| Formula | Space group | Method | Formation enthalpy [eV/atom] |
|---|---|---|---|
| RbAu | F-43m | r2SCAN+rVV10 | 0.05 |